| compound | symmetry | case | method | remark | result |
|---|---|---|---|---|---|
| triclinic Zr<sub>2</sub>Ta<sub>5</sub>C<sub>7</sub> (zirconium tantalum carbide) | P-1 | neutral Zr<sub>Ta</sub> defect (site 3 of 3), cell size N<sub>atoms</sub> = 28 | r2SCAN meta-GGA | - | density of states within about 0.4 eV of the Fermi energy 0.275 states/eV per atom |
| cubic PtBi<sub>2</sub> | - | neutral V<sub>Pt</sub> defect, cell size N<sub>atoms</sub> = 24 | DFT (PBEsol) | - | density of states within about 0.4 eV of the Fermi energy 0.486 states/eV per atom |
| W2MoSi6 | C2/m | neutral Si vacancy (next to 3 Mo, 5 Si and 2 W), 27-atom cell | DFT-LDA | - | density of states within about 0.4 eV of the Fermi energy 0.346 states/eV per atom |
| monoclinic Zr<sub>2</sub>As<sub>3</sub>P | Pm | neutral V<sub>As</sub> defect (site 4 of 6), cell size N<sub>atoms</sub> = 24 | DFT (PBE) | - | density of states within about 0.4 eV of the Fermi energy 0.320 states/eV per atom |
| cubic ZrCo<sub>2</sub> intermetallic | Fd-3m | - | SCAN | - | density of states within about 0.4 eV of the Fermi energy 1.183 states/eV per atom |
| Y2PCl3 | P4/mmm | - | DFT (PBEsol) | doubtful | density of states within about 0.4 eV of the Fermi energy 0.230 states/eV per atom |
| Ga6SbBi5 | Pmm2 | - | DFT-LDA | - | density of states within about 0.4 eV of the Fermi energy 0.109 states/eV per atom |
| hexagonal Fe<sub>3</sub>Ge<sub>2</sub> (iron germanide) | P-6m2 | Al<sub>Fe</sub> defect (next to 6 Fe and 5 Ge), dopant: Al, 5.56% | DFT (PBEsol) | - | density of states within about 0.4 eV of the Fermi energy 0.806 states/eV per atom; spin polarization around the Fermi energy -32.72 %; total spin magnetic moment of the cell 27.79 μ_B; maximum atom-resolved spin moment 2.022 μ_B |
| orthorhombic Re<sub>2</sub>AlB<sub>2</sub> (rhenium aluminum boride) | Cmmm | neutral V<sub>Al</sub> defect, cell size N<sub>atoms</sub> = 25 | DFT-LDA | - | density of states within about 0.4 eV of the Fermi energy 0.306 states/eV per atom |
| tetragonal Ti<sub>2</sub>CuAl intermetallic | P4/mmm | neutral V<sub>Cu</sub> defect, cell size N<sub>atoms</sub> = 32 | DFT (PBEsol) | - | density of states within about 0.4 eV of the Fermi energy 1.065 states/eV per atom |
| SnGe2Si2 | Cm | - | DFT (PBEsol) | - | density of states within about 0.4 eV of the Fermi energy 0.110 states/eV per atom |
| hexagonal NbSSe | P-6m2 | I<sub>Se</sub> defect, 1 out of 8 | rev-vdW-DF2 | doubtful | density of states within about 0.4 eV of the Fermi energy 0.608 states/eV per atom |
| Sr2CuO3 | Immm | - | r2SCAN meta-GGA | - | density of states within about 0.4 eV of the Fermi energy 0.127 states/eV per atom |
| InGaTe2 | R-3m | - | DFT-LDA | - | density of states within about 0.4 eV of the Fermi energy 0.425 states/eV per atom |
| C15 SrIr<sub>2</sub> | - | - | DFT (PBEsol) | - | density of states within about 0.4 eV of the Fermi energy 0.970 states/eV per atom |
| tetragonal HfTiC<sub>2</sub> (hafnium titanium carbide) | P4/mmm | B<sub>C</sub> defect (next to 2 Hf and 4 Ti), 1 out of 16 | DFT (PBEsol) | - | density of states within about 0.4 eV of the Fermi energy 0.177 states/eV per atom |
| tetragonal RuO<sub>2</sub> (ruthenium oxide) | I4<sub>1</sub>/amd | - | DFT (PBEsol) | - | density of states within about 0.4 eV of the Fermi energy 0.672 states/eV per atom |
| NbSi3C4 | P3m1 | neutral Si vacancy (site 3 of 3), 32-atom cell | optB88-vdW | - | density of states within about 0.4 eV of the Fermi energy 0.282 states/eV per atom |
| Al3Cu | Pm-3m | - | DFT (PBE) | - | density of states within about 0.4 eV of the Fermi energy 0.359 states/eV per atom; ħω_p (directional average) 10.51 eV; directionally averaged resistivity–mean free path product 6.151 10⁻¹⁶ Ω m² |
| cubic Mn | Fm-3m | Co<sub>Mn</sub> defect, 1 out of 27 | DFT (PBE) | doubtful | density of states within about 0.4 eV of the Fermi energy 1.466 states/eV per atom |
| orthorhombic Au<sub>2</sub>Ag intermetallic | Immm | neutral Ag<sub>i</sub> defect, cell size N<sub>atoms</sub> = 27 | DFT (PBEsol) | - | density of states within about 0.4 eV of the Fermi energy 0.281 states/eV per atom |
| tetragonal AlIn intermetallic | P4/mmm | - | DFT (PBEsol) | - | density of states within about 0.4 eV of the Fermi energy 0.409 states/eV per atom; mixing enthalpy (reference states: In and Al, both in space group I4/mmm) 160.8 meV atom⁻¹ |
| monoclinic WMo<sub>3</sub>Se<sub>2</sub>Te<sub>6</sub> | Pm | - | DFT (PBEsol) | - | density of states within about 0.4 eV of the Fermi energy 0.346 states/eV per atom |
| orthorhombic Ti<sub>2</sub>ZrVGe<sub>2</sub>Si<sub>6</sub> | C222 | - | r2SCAN meta-GGA | - | density of states within about 0.4 eV of the Fermi energy 0.328 states/eV per atom; energy of mixing ΔE<sub>mix</sub> (reference states: TiVGeSi<sub>3</sub> and TiZrGeSi<sub>3</sub>, both in space group C222) 11.75 meV atom⁻¹ |
| rhombohedral Si<sub>5</sub>Ge<sub>4</sub>Sn | R3m | - | AM05 | - | density of states within about 0.4 eV of the Fermi energy 0.096 states/eV per atom |
| orthorhombic YNiPt<sub>4</sub> intermetallic | Cmmm | - | vdW-DF-cx | - | density of states within about 0.4 eV of the Fermi energy 0.801 states/eV per atom |
| rhombohedral La<sub>2</sub>NP | R-3m | Pr<sub>La</sub> defect, 1 out of 14 | DFT (PBE) | - | density of states within about 0.4 eV of the Fermi energy 0.276 states/eV per atom; spin polarization around the Fermi energy 50.02 %; total spin magnetic moment of the cell 1.474 μ_B; maximum atom-resolved spin moment 1.550 μ_B |
| TiPdNi2Si4 | Pm | Al substituting for Si (site 3 of 4), 25% Al | LDA (VWN) | - | density of states within about 0.4 eV of the Fermi energy 0.607 states/eV per atom |
| 1T-TiSe<sub>2</sub> | - | P<sub>Se</sub> defect, dopant: P, 25% | PBE+D2 | - | density of states within about 0.4 eV of the Fermi energy 0.467 states/eV per atom |
| hexagonal Ti<sub>2</sub>Ga intermetallic | P6<sub>3</sub>/mmc | Zn<sub>Ga</sub> defect, 1 out of 12 | DFT-LDA | - | density of states within about 0.4 eV of the Fermi energy 1.057 states/eV per atom |
| L12 AuCu<sub>3</sub> | Pm-3m | neutral N<sub>i</sub> defect, cell size N<sub>atoms</sub> = 32 | DFT (PBE) | - | density of states within about 0.4 eV of the Fermi energy 0.328 states/eV per atom |
| MnCuSb | F-43m | Sn substituting for Sb, 1 in 8 | r2SCAN meta-GGA | not the ground state | density of states within about 0.4 eV of the Fermi energy 0.295 states/eV per atom; spin polarization around the Fermi energy 4.53 %; total spin magnetic moment of the cell 37.23 μ_B; maximum atom-resolved spin moment 4.242 μ_B |